{"compound": "KTaS3", "space_group": "Cmc21", "method": "HSEsol", "magnetic moment per atom [μB per atom]": 0.00}
{"compound": "TiCu4Be", "space_group": "P63mc", "method": "r2SCAN meta-GGA", "mass per unit volume [g/cm³]": 7.33, "E_compound − E_competing phases [meV per atom]": 38, "cohesive energy [eV per atom]": 4.10, "N(EF) [per eV per atom]": 0.34}